DFT results

PBEsol (partly with r²SCAN force constants) + T-matrix and Boltzmann transport predicts that S on O's site in α-Al2O3 (space group R-3c) (charge +4, S relaxed off the site, like an interstitial beside a vacancy, no free-carrier scattering, 1e20 defects/cm³) (remark: the same calculation in r2SCAN missed its lab check on dopants that give free carriers) has a mean phonon-defect scattering rate from the mass change alone (2 THz) of 0.029 ns⁻¹, a mean phonon-defect scattering rate from the mass change alone (3 THz) of 0.16 ns⁻¹, a mean phonon-defect scattering rate from the mass change alone (4 THz) of 0.57 ns⁻¹, a mean phonon-defect scattering rate from the mass change alone (6 THz) of 5.0 ns⁻¹, a mean phonon-defect scattering rate from the mass change alone (8 THz) of 16 ns⁻¹ and a mean phonon-defect scattering rate from the mass change alone (12 THz) of 27 ns⁻¹. r²SCAN + T-matrix and Boltzmann transport gives a $\mathrm{Bi_{Ga}}$ center in beta-gallium sesquioxide (oct. Ga site, uncharged, defect conc. 1E20/cm³) (remark: this method missed its lab check; the longest shear waves are probably too slow) a mean phonon-defect scattering rate from the mass change alone (1 THz) of 0.39 ns⁻¹. HSE06 (partly with r²SCAN force constants) + T-matrix and Boltzmann transport gives a $\mathrm{Nb_{Ga}}$ center in GaN (gallium mononitride) (q = +1, 1 unpaired spin, defect density 1e20 cm⁻³, without phonon-carrier scattering) (remark: the same calculation in r2SCAN missed its lab check on dopants that give free carriers; leaves out scattering by the defect's spin or reorientation; from a small supercell, whose images affect the defect strongly) a mean phonon-defect scattering rate from the mass change alone (1 THz) of 0.0049 ns⁻¹, a mean phonon-defect scattering rate from the mass change alone (1.5 THz) of 0.027 ns⁻¹, a mean phonon-defect scattering rate from the mass change alone (2 THz) of 0.095 ns⁻¹, a mean phonon-defect scattering rate from the mass change alone (3 THz) of 0.71 ns⁻¹, a mean phonon-defect scattering rate from the mass change alone (4 THz) of 5.3 ns⁻¹ and a mean phonon-defect scattering rate from the mass change alone (6 THz) of 9.7 ns⁻¹. r²SCAN + T-matrix and Boltzmann transport predicts that a $\mathrm{Mo_{Si}}$ center in 4H-carborundum (space group P6$_3$mc) (4H polytype, quasi-cubic silicon site, q = +1, 1 unpaired spin, without phonon-carrier scattering, defect density 1e20 cm⁻³) (remark: this method missed its lab check on dopants that give free carriers; leaves out scattering by the defect's spin or reorientation; rough, as its electronic state depends on the k-points) has a mean phonon-defect scattering rate from the mass change alone (2 THz) of 0.50 ns⁻¹, a mean phonon-defect scattering rate from the mass change alone (3 THz) of 3.5 ns⁻¹, a mean phonon-defect scattering rate from the mass change alone (4 THz) of 19 ns⁻¹, a mean phonon-defect scattering rate from the mass change alone (6 THz) of 330 ns⁻¹, a mean phonon-defect scattering rate from the mass change alone (8 THz) of 92 ns⁻¹ and a mean phonon-defect scattering rate from the mass change alone (12 THz) of 60 ns⁻¹. r²SCAN + T-matrix and Boltzmann transport predicts that W on Ga's site in zinc-blende GaAs (space group F-43m) (neutral, 1 unpaired electron, 1e20 defects/cm³) (remark: this method missed its lab check; leaves out scattering by the defect's spin or reorientation; rough, as the forces aren't linear in the displacement; the force constants are rough; sensitive to a small gap between the defect's levels) has a mean phonon-defect scattering rate from the mass change alone (0.5 THz) of 0.032 ns⁻¹, a mean phonon-defect scattering rate from the mass change alone (1 THz) of 0.85 ns⁻¹, a mean phonon-defect scattering rate from the mass change alone (1.5 THz) of 16 ns⁻¹, a mean phonon-defect scattering rate from the mass change alone (2 THz) of 61 ns⁻¹, a mean phonon-defect scattering rate from the mass change alone (3 THz) of 23 ns⁻¹ and a mean phonon-defect scattering rate from the mass change alone (4 THz) of 7.9 ns⁻¹. r²SCAN + T-matrix and Boltzmann transport gives Si on In's site in wurtzite InN (space group P63mc) (charge +1, no free-carrier scattering, 1e20 defects/cm³) (remark: this method missed its lab check on dopants that give free carriers) a mean phonon-defect scattering rate from the mass change alone (0.5 THz) of 0.011 ns⁻¹, a mean phonon-defect scattering rate from the mass change alone (1 THz) of 0.17 ns⁻¹, a mean phonon-defect scattering rate from the mass change alone (1.5 THz) of 0.79 ns⁻¹, a mean phonon-defect scattering rate from the mass change alone (2 THz) of 2.3 ns⁻¹, a mean phonon-defect scattering rate from the mass change alone (3 THz) of 19 ns⁻¹ and a mean phonon-defect scattering rate from the mass change alone (4 THz) of 48 ns⁻¹. HSE06 (partly with r²SCAN force constants) + T-matrix and Boltzmann transport predicts that Ba on Si's site in diamond cubic Si (space group Fd-3m) (charge +1, 1 unpaired electron, Ba relaxed off the site, no free-carrier scattering, 1e20 defects/cm³) (remark: the same calculation in r2SCAN missed its lab check on dopants that give free carriers; leaves out scattering by the defect's spin or reorientation; from a small supercell, whose images affect the defect strongly; rough, as an atom is too loosely held to be harmonic) has a mean phonon-defect scattering rate from the mass change alone (1 THz) of 0.48 ns⁻¹, a mean phonon-defect scattering rate from the mass change alone (1.5 THz) of 3.5 ns⁻¹, a mean phonon-defect scattering rate from the mass change alone (2 THz) of 22 ns⁻¹, a mean phonon-defect scattering rate from the mass change alone (3 THz) of 320 ns⁻¹, a mean phonon-defect scattering rate from the mass change alone (4 THz) of 85 ns⁻¹ and a mean phonon-defect scattering rate from the mass change alone (6 THz) of 65 ns⁻¹. HSE06 (partly with r²SCAN force constants) + T-matrix and Boltzmann transport gives As on Zn's site in ZnTe (space group F-43m) (charge +1, no free-carrier scattering, 1e20 defects/cm³) (remark: the same calculation in r2SCAN missed its lab check on dopants that give free carriers; from a small supercell, whose images affect the defect strongly) a mean phonon-defect scattering rate from the mass change alone (0.5 THz) of 0.00055 ns⁻¹, a mean phonon-defect scattering rate from the mass change alone (1 THz) of 0.017 ns⁻¹, a mean phonon-defect scattering rate from the mass change alone (1.5 THz) of 0.30 ns⁻¹ and a mean phonon-defect scattering rate from the mass change alone (2 THz) of 0.48 ns⁻¹.